ordered HgSe₀.₅Te₀.₅ (I2₁2₁2₁); GGA-PBEsol; energy difference ΔE with respect to the P-4m2 arrangement having 33% dissimilar-atom pairs: -2.076 meV atom⁻¹
ordered Y₃Sc₀.₅Al₀.₅N₄ (P2/m); MACE-MPA-0 (machine-learned potential); softest optical mode frequency at q = 0 (negative if unstable): -139.0 1/cm
ordered Cd₀.₁₂₅Mg₀.₈₇₅O (P3m1); HSE06@PBE; calculated min. direct gap: 2.640 eV
LaCu₂BiO₂Se₂ (Cmm2); HSE; strong optical absorption onset E_onset at 10 μm⁻¹: 2.673 eV; optical reflectance for 589 nm light: 27.61 %; index of refraction at 589 nm: 3.211; extinction coefficient at 589 nm: 0.106; index of refraction at 193 nm: 2.875; extinction coefficient at 193 nm: 1.806
Fe₃Sn (P6₃/mmc), +1% strain along the [1-100] axis, no transverse cell relaxation; GGA-PBEsol; average nearest-neighbor distance: 2.500 angstrom; min. Sn–1NN distance: 2.680 angstrom; longest Sn–neighbour distance in the first coordination sphere: 2.721 angstrom
α-Ga2O3 (R-3c), +1.5% shear strain between [0001] and [11-20]; r²SCAN; calculated min. direct gap: 3.713 eV [measured: unstrained Ga2O3 (α (corundum), R-3c): smallest direct gap 5.3 eV]
ordered Ge₀.₁₂₅Si₀.₈₇₅ (Cm), under biaxial strain of +1.6% in the (010) plane, other dimensions fixed; GLLB-SC; calculated min. direct gap: 1.274 eV
SnCu₃O₄ (Pc); HSE; calculated bandgap energy: 0.00 eV